Calculated properties

r²SCAN run on SrMgAg₅ [#119] finished: lattice constant a = 7.265 Å, lattice constant c = 5.485 Å, density = 7.472 g/cm³, mean distance to the nearest neighbour = 2.842 Å, shortest distance between two atoms = 2.743 Å
r²SCAN run on RuCo₂NiAl₄ [#5] (remark: doubtful) finished: lattice constant a = 5.759 Å, lattice constant b = 11.32 Å, lattice constant c = 2.949 Å
r²SCAN run on InTaO₄ [#30] finished: lattice constant a = 5.237 Å, lattice constant b = 4.804 Å, lattice constant c = 5.774 Å
r²SCAN run on W₂RuAl₅ [#123], Zn substituting for Al (Zn_Al) (next to 8 Al and 4 W), 1 in 20 finished: lattice constant a = 3.796 Å, lattice constant c = 8.190 Å, mean distance from the doped site to its 12 nearest neighbours = 2.784 Å, change in volume per atom = -0.179 %
HSE06+D3 run on PbCdI₄ [#12] finished: lattice constant a = 16.12 Å, lattice constant b = 4.422 Å, lattice constant c = 7.795 Å, density = 5.603 g/cm³, mean distance to the nearest neighbour = 3.052 Å, β of the conventional cell = 118.1 °
r²SCAN run on LiNbO3-type ZnGeO₃, Ag substituting for Ge (Ag_Ge), 1 in 8 finished: lattice constant a = 5.059 Å, lattice constant c = 13.23 Å, mean distance from the doped site to its 6 nearest neighbours = 2.082 Å, change in volume per atom = 2.607 %
r²SCAN run on Bi2Sb2S3Te3, Pb substituting for Bi in a sheet, 1 in 4 finished: lattice constant a = 4.131 Å, lattice constant b = 7.170 Å, height between the outermost atoms = 7.910 Å, mean distance from the doped site to its 6 nearest neighbours = 3.080 Å, change in area per atom = 0.214 %
r²SCAN run on Sc6Ga2N [Fm-3m], Hg substituting for Ga, 1 in 8 finished: lattice constant a = 8.789 Å, mean distance from the doped site to its 12 nearest neighbours = 3.129 Å, change in volume per atom = 0.483 %
r²SCAN run on CaCoGa₄ [#11], Ni substituting for Co (Ni_Co), 1 in 4 finished: lattice constant a = 4.067 Å, lattice constant b = 6.506 Å, lattice constant c = 8.020 Å, mean distance from the doped site to its 7 nearest neighbours = 2.440 Å, change in volume per atom = -0.014 %
r2SCAN+D3(BJ) run on Zn₂In₂S₅ [#160], Ag substituting for Zn (Ag_Zn) (site 1 of 2), 1 in 8 finished: lattice constant a = 3.858 Å, lattice constant c = 46.05 Å, mean distance from the doped site to its 4 nearest neighbours = 2.471 Å, change in volume per atom = 1.134 %
r²SCAN run on Sn2Si5Ge7 [I-4m2], Al substituting for Sn, 1 in 4 finished: lattice constant a = 3.984 Å, lattice constant c = 40.42 Å, mean distance from the doped site to its 4 nearest neighbours = 2.484 Å, change in volume per atom = -1.426 %
r²SCAN run on Y₅ZrSb₆ [#12] finished: lattice constant a = 7.519 Å, lattice constant b = 13.02 Å, lattice constant c = 7.513 Å